{"formula": "clean (100)-oriented TiN surface", "case": "reaction MoO2Cl2 → MoO2Cl2* (between the inhibitors) at a full inhibitor layer of butanoic acid (bound by nPrCOOH → C4H7O2* + ½ H2; 5.6 per nm²), less one molecule per cell,, surface cell area 1.78 nm²", "xc": "optB88-vdW//r2SCAN+rVV10", "remark": "not checked against measurements", "reaction energy before product desorption, relative to the separated reactants [eV]": -1.96}
{"formula": "amorphous HfO2 surface bearing 6.7 OH groups per nm²", "case": "reaction FC6H4NH2* → FC6H4NH2 at a full inhibitor layer of FC6H4NH2 (bound by FC6H4NH2 + OH* → C6H5NF* + H2O; 3.3 per nm²), surface cell area 1.19 nm²", "xc": "transition-state theory on HSE06-D3(BJ)//r2SCAN+rVV10", "remark": "r2SCAN+rVV10 missed its lab check on layers' densities and losses; one patch of a glass that a learned potential made; the saddle may be that of another motion", "log10 of the net rate per site in s⁻¹ at 150 °C, ignoring competing reactions": 2.4, "log10 of the net rate per site in s⁻¹ at 250 °C, ignoring competing reactions": 5.4, "log10 of the net rate per site in s⁻¹ at 350 °C, ignoring competing reactions": 7.4, "log10 of the net rate per site in s⁻¹ at 450 °C, ignoring competing reactions": 8.8}
{"formula": "bare W(110)", "case": "MoCl5 adsorbed on a full inhibitor layer of HCOOH (bound by HCOOH → CHO2* + ½ H2; 7.4 per nm²), 1.48 nm² cell, gas at 10 Pa", "xc": "transition-state theory on optB88-vdW//r2SCAN+rVV10", "remark": "not checked against measurements; with estimated vibrations", "log10 θ_mol,eq (fractional, non-reactive) at 400 °C": -1.1}
{"formula": "amorphous SiO2 with 4.1 OH per nm²", "case": "reaction O-[C5H10F3Si]* + Ru(EtCp)2 → O-Ru(EtCp)* + [C5H10F3Si]EtCp (Ru(EtCp)2 = bis(ethylcyclopentadienyl)ruthenium) at a full inhibitor layer of (dimethylamino)dimethyl(3,3,3-trifluoropropyl)silane (bound by SiMe2(C2H4CF3)(NMe2) + H* → SiC5H10F3* + C2H7N; 2.1 per nm²), 1.45 nm² cell", "xc": "ωB97M-V//r2SCAN+rVV10", "remark": "not checked against measurements; a higher saddle may lie on the way; one patch of a glass that a learned potential made; the slab has a lower form", "E_TS − E(separated reactants) [eV]": 2.68, "transition-state energy relative to the adsorbed state [eV]": 3.62}